| crystal | space group | case | theory | remark | result |
|---|---|---|---|---|---|
| rock-salt TiN | Fm-3m | interstitial B, in the lowest form on its migration path | RPBE | a rival form or path lies close; not checked against measurements | lowest principal value of the elastic dipole (positive if it expands the crystal) 10.9 eV; middle principal value of the elastic dipole (positive if it expands the crystal) 10.9 eV; highest principal value of the elastic dipole (positive if it expands the crystal) 25.3 eV |
| C | Fd-3m | Cl on C's site, in its lowest form at each charge | r2SCAN meta-GGA | the spin is unsure | lowest principal value of the elastic dipole (positive if it expands the crystal) (charge +1, Fermi level at the valence band top) 22.1 eV; middle principal value of the elastic dipole (positive if it expands the crystal) (charge +1, Fermi level at the valence band top) 37.1 eV; highest principal value of the elastic dipole (positive if it expands the crystal) (charge +1, Fermi level at the valence band top) 37.3 eV |
| low quartz (SiO₂) | - | Ag_Si, in its lowest form at each charge | DD-r2SCAN | the supercell may bias an open shell's anisotropy; not checked against measurements | lowest principal value of the elastic dipole (positive if it expands the crystal) (charge -2, Fermi level at the valence band top) 1.3 eV; middle principal value of the elastic dipole (positive if it expands the crystal) (charge -2, Fermi level at the valence band top) 3.0 eV; highest principal value of the elastic dipole (positive if it expands the crystal) (charge -2, Fermi level at the valence band top) 10.3 eV |
| Si | - | Cᵢ-Oᵢ, in its lowest form at each charge | HSE06 hybrid DFT | - | lowest principal value of the elastic dipole (positive if it expands the crystal) (charge +1, Fermi level at the valence band top) -0.4 eV; middle principal value of the elastic dipole (positive if it expands the crystal) (charge +1, Fermi level at the valence band top) 8.0 eV; highest principal value of the elastic dipole (positive if it expands the crystal) (charge +1, Fermi level at the valence band top) 22.9 eV |
| bixbyite In₂O₃ | Ia3̄ | N_O-Hᵢ, in its lowest form at each charge | DD-r2SCAN | the pair may not be bound; the supercell may bias an open shell's anisotropy; not checked against measurements | lowest principal value of the elastic dipole (positive if it expands the crystal) (charge +3, Fermi level at the valence band top) 10.2 eV; middle principal value of the elastic dipole (positive if it expands the crystal) (charge +3, Fermi level at the valence band top) 15.1 eV; highest principal value of the elastic dipole (positive if it expands the crystal) (charge +3, Fermi level at the valence band top) 19.3 eV |
| 3C-SiC | - | Be_Si, in its lowest form at each charge | r2SCAN meta-GGA | not checked against measurements | lowest principal value of the elastic dipole (positive if it expands the crystal) (charge -1, Fermi level at the valence band top) -1.5 eV; middle principal value of the elastic dipole (positive if it expands the crystal) (charge -1, Fermi level at the valence band top) 0.6 eV; highest principal value of the elastic dipole (positive if it expands the crystal) (charge -1, Fermi level at the valence band top) 0.6 eV |
| GaN | - | Niᵢ, in its lowest form at each charge | HSE06 hybrid DFT | not checked against measurements | lowest principal value of the elastic dipole (positive if it expands the crystal) (charge +1, Fermi level at the valence band top) 12.5 eV; middle principal value of the elastic dipole (positive if it expands the crystal) (charge +1, Fermi level at the valence band top) 13.4 eV; highest principal value of the elastic dipole (positive if it expands the crystal) (charge +1, Fermi level at the valence band top) 15.9 eV |
| beta-Si3N4 | P63/m | C on N's site next to interstitial H, in its lowest form at each charge | r2SCAN meta-GGA | not checked against measurements | lowest principal value of the elastic dipole (positive if it expands the crystal) (charge 0) 2.5 eV; middle principal value of the elastic dipole (positive if it expands the crystal) (charge 0) 7.6 eV; highest principal value of the elastic dipole (positive if it expands the crystal) (charge 0) 10.2 eV |
| hcp Co | - | S_Co | DFT (PBEsol) | the same calculation in RPBE missed its lab check | lowest principal value of the elastic dipole (positive if it expands the crystal) 0.5 eV; middle principal value of the elastic dipole (positive if it expands the crystal) 0.9 eV; highest principal value of the elastic dipole (positive if it expands the crystal) 0.9 eV |
| monoclinic HfO₂ | P2₁/c | Kᵢ, in the lowest form on its migration path | DFT (PBEsol) | a rival form or path lies close; not checked against measurements | lowest principal value of the elastic dipole (positive if it expands the crystal) (charge +1, Fermi level at the valence band top) 9.7 eV; middle principal value of the elastic dipole (positive if it expands the crystal) (charge +1, Fermi level at the valence band top) 19.9 eV; highest principal value of the elastic dipole (positive if it expands the crystal) (charge +1, Fermi level at the valence band top) 20.9 eV |
| cubic Sc₂O₃ | - | Liᵢ, in the lowest form on its migration path | r2SCAN meta-GGA | a rival form or path lies close; not checked against measurements | lowest principal value of the elastic dipole (positive if it expands the crystal) (charge +1, Fermi level at the valence band top) 3.9 eV; middle principal value of the elastic dipole (positive if it expands the crystal) (charge +1, Fermi level at the valence band top) 5.0 eV; highest principal value of the elastic dipole (positive if it expands the crystal) (charge +1, Fermi level at the valence band top) 7.0 eV |
| B20 CoSi | - | Be_Co | DFT (PBEsol) | not checked against measurements | lowest principal value of the elastic dipole (positive if it expands the crystal) 0.6 eV; middle principal value of the elastic dipole (positive if it expands the crystal) 0.6 eV; highest principal value of the elastic dipole (positive if it expands the crystal) 2.4 eV |
| alpha-Al2O3 | R-3c | interstitial H next to interstitial H, in its lowest form at each charge | DD-r2SCAN | not checked against measurements | lowest principal value of the elastic dipole (positive if it expands the crystal) (charge 0) 5.8 eV; middle principal value of the elastic dipole (positive if it expands the crystal) (charge 0) 8.8 eV; highest principal value of the elastic dipole (positive if it expands the crystal) (charge 0) 9.6 eV |
| AlN | - | Mg_Al-Si_Al, in its lowest form at each charge | HSEsol | not checked against measurements | lowest principal value of the elastic dipole (positive if it expands the crystal) (charge 0) 0.5 eV; middle principal value of the elastic dipole (positive if it expands the crystal) (charge 0) 1.1 eV; highest principal value of the elastic dipole (positive if it expands the crystal) (charge 0) 2.5 eV |
| WC-type TaN | - | In_Ta-V_Ta, in the lowest form on its migration path | DFT (PBEsol) | a rival form or path lies close; not checked against measurements | lowest principal value of the elastic dipole (positive if it expands the crystal) -12.4 eV; middle principal value of the elastic dipole (positive if it expands the crystal) 5.0 eV; highest principal value of the elastic dipole (positive if it expands the crystal) 7.1 eV |
| A-type La₂O₃ | - | V_O-Hᵢ, in its lowest form at each charge | DD-r2SCAN | the supercell may bias an open shell's anisotropy; not checked against measurements | lowest principal value of the elastic dipole (positive if it expands the crystal) (charge -3, Fermi level at the valence band top) 6.1 eV; middle principal value of the elastic dipole (positive if it expands the crystal) (charge -3, Fermi level at the valence band top) 13.2 eV; highest principal value of the elastic dipole (positive if it expands the crystal) (charge -3, Fermi level at the valence band top) 13.2 eV |
| zircon-type HfSiO₄ | - | P_Si, in its lowest form at each charge | HSE06 hybrid DFT | not checked against measurements | lowest principal value of the elastic dipole (positive if it expands the crystal) (charge -1, Fermi level at the valence band top) 5.1 eV; middle principal value of the elastic dipole (positive if it expands the crystal) (charge -1, Fermi level at the valence band top) 5.7 eV; highest principal value of the elastic dipole (positive if it expands the crystal) (charge -1, Fermi level at the valence band top) 14.0 eV |
| InGaZnO₄ | P2/m | Hᵢ, with its cations ordered, in the lowest form on its migration path | DFT (PBEsol) | a rival form or path lies close; not checked against measurements | lowest principal value of the elastic dipole (positive if it expands the crystal) (charge +1, Fermi level at the valence band top) 1.6 eV; middle principal value of the elastic dipole (positive if it expands the crystal) (charge +1, Fermi level at the valence band top) 4.5 eV; highest principal value of the elastic dipole (positive if it expands the crystal) (charge +1, Fermi level at the valence band top) 10.2 eV |
| cubic Y2O3 | Ia-3 | F on O's site next to a vacancy of O, in the lowest form on its migration path | DFT (PBEsol) | a rival form or path lies close; not checked against measurements | lowest principal value of the elastic dipole (positive if it expands the crystal) (charge +1, Fermi level at the valence band top) 1.4 eV; middle principal value of the elastic dipole (positive if it expands the crystal) (charge +1, Fermi level at the valence band top) 3.0 eV; highest principal value of the elastic dipole (positive if it expands the crystal) (charge +1, Fermi level at the valence band top) 3.2 eV |
| monoclinic ZrO₂ | - | Alᵢ, in the lowest form on its migration path | HSE06 hybrid DFT | not checked against measurements | lowest principal value of the elastic dipole (positive if it expands the crystal) (charge +3, Fermi level at the valence band top) -1.6 eV; middle principal value of the elastic dipole (positive if it expands the crystal) (charge +3, Fermi level at the valence band top) 11.7 eV; highest principal value of the elastic dipole (positive if it expands the crystal) (charge +3, Fermi level at the valence band top) 19.8 eV |
| ordered Hf₀.₅Zr₀.₅O₂ | Pc | F_O-N_O, an ordered alloy, in its lowest form at each charge | r2SCAN meta-GGA | not checked against measurements | lowest principal value of the elastic dipole (positive if it expands the crystal) (charge +2, Fermi level at the valence band top) 4.3 eV; middle principal value of the elastic dipole (positive if it expands the crystal) (charge +2, Fermi level at the valence band top) 8.0 eV; highest principal value of the elastic dipole (positive if it expands the crystal) (charge +2, Fermi level at the valence band top) 11.0 eV |
| ZnO | - | As_O, in its lowest form at each charge | r2SCAN meta-GGA | not checked against measurements | lowest principal value of the elastic dipole (positive if it expands the crystal) (charge -1, Fermi level at the valence band top) 14.0 eV; middle principal value of the elastic dipole (positive if it expands the crystal) (charge -1, Fermi level at the valence band top) 14.0 eV; highest principal value of the elastic dipole (positive if it expands the crystal) (charge -1, Fermi level at the valence band top) 14.6 eV |
| BN | F-43m | N on B's site, in its lowest form at each charge | DD-r2SCAN | not checked against measurements | lowest principal value of the elastic dipole (positive if it expands the crystal) (charge +1, Fermi level at the valence band top) -4.3 eV; middle principal value of the elastic dipole (positive if it expands the crystal) (charge +1, Fermi level at the valence band top) -4.3 eV; highest principal value of the elastic dipole (positive if it expands the crystal) (charge +1, Fermi level at the valence band top) 18.8 eV |
| CuAu-I ordered InGaAs2 | P-4m2 | vacancy of As, an ordered alloy, in its lowest form at each charge | r2SCAN meta-GGA | not checked against measurements | lowest principal value of the elastic dipole (positive if it expands the crystal) (charge +1, Fermi level at the valence band top) -10.2 eV; middle principal value of the elastic dipole (positive if it expands the crystal) (charge +1, Fermi level at the valence band top) -3.8 eV; highest principal value of the elastic dipole (positive if it expands the crystal) (charge +1, Fermi level at the valence band top) 3.6 eV |
| fluorite-type CoSi2 | Fm-3m | Ge on Si's site next to a vacancy of Si, in the lowest form on its migration path | r2SCAN meta-GGA | a rival form or path lies close; not checked against measurements | lowest principal value of the elastic dipole (positive if it expands the crystal) -3.0 eV; middle principal value of the elastic dipole (positive if it expands the crystal) -2.9 eV; highest principal value of the elastic dipole (positive if it expands the crystal) -0.9 eV |
| beta-Ga₂O₃ | C2/m | Fᵢ, in the lowest form on its migration path | r2SCAN meta-GGA | not checked against measurements | lowest principal value of the elastic dipole (positive if it expands the crystal) (charge -1, Fermi level at the valence band top) 8.6 eV; middle principal value of the elastic dipole (positive if it expands the crystal) (charge -1, Fermi level at the valence band top) 10.8 eV; highest principal value of the elastic dipole (positive if it expands the crystal) (charge -1, Fermi level at the valence band top) 15.0 eV |
| rutile GeO₂ | P4₂/mnm | Cu_Ge, in its lowest form at each charge | HSE06 hybrid DFT | the supercell may bias an open shell's anisotropy; not checked against measurements | lowest principal value of the elastic dipole (positive if it expands the crystal) (charge -1, Fermi level at the valence band top) 1.3 eV; middle principal value of the elastic dipole (positive if it expands the crystal) (charge -1, Fermi level at the valence band top) 4.8 eV; highest principal value of the elastic dipole (positive if it expands the crystal) (charge -1, Fermi level at the valence band top) 5.1 eV |
| MgO | Fm-3m | F on O's site next to F on O's site, in its lowest form at each charge | HSE06 hybrid DFT | not checked against measurements | lowest principal value of the elastic dipole (positive if it expands the crystal) (charge 0) 14.2 eV; middle principal value of the elastic dipole (positive if it expands the crystal) (charge 0) 14.7 eV; highest principal value of the elastic dipole (positive if it expands the crystal) (charge 0) 21.5 eV |
| zinc-blende Si₀.₅Ge₀.₅ | - | Cd_Si, an ordered alloy, in its lowest form at each charge | HSE06 hybrid DFT | not checked against measurements | lowest principal value of the elastic dipole (positive if it expands the crystal) (charge -1, Fermi level at the valence band top) 1.2 eV; middle principal value of the elastic dipole (positive if it expands the crystal) (charge -1, Fermi level at the valence band top) 8.7 eV; highest principal value of the elastic dipole (positive if it expands the crystal) (charge -1, Fermi level at the valence band top) 8.7 eV |